When an adsorbed copper cluster of 6 atoms on clean IrO2(110) (most favorable stacked or standing-up configuration) is calculated with r2SCAN+rVV10 (remark: the program warned about an electronic state; the thin slab distorts), the shortest Cu-Cu distance within the cluster is 2.33 Å, the shortest distance to a surface O atom is 1.91 Å, the net Bader charge on the cluster is 1.89 e, the net Hirshfeld spin moment on the cluster is 0.0 μB and the adhesion energy against the free cluster frozen in this shape (positive if bound) is 11.78 eV.